Simulation summary

compound, symmetry, theory, lowest optical phonon at the zone centre (negative if imaginary) [cm⁻¹]
BaCaHgBi2, Cmc21, SevenNet-l3i5 (machine-learned potential), 18.74